DFT-r2SCAN run on Mo2IrRh5 (Amm2), neutral Rh-on-Ir antisite, 32-atom cell, from the pure elements finished: formation enthalpy = 0.2 eV
HISS run on layered perovskite Sr2RuO4 (I4/mmm) finished: calculated bandgap = 0.0 eV
DFT-HSE06 run on hexagonal TiCrC₂ (P6₃/mmc), neutral V_Cr, 32-atom cell finished: density of states within about 0.4 eV of the Fermi energy = 0.218 states/eV per atom
DFT-HSE06 run on tetragonal YSc₂Al (P4/mmm), neutral Sc_Al, 32-atom cell, from the pure elements (remark: doubtful: it includes the strain energy of another functional's geometry) finished: formation enthalpy = 1.6 eV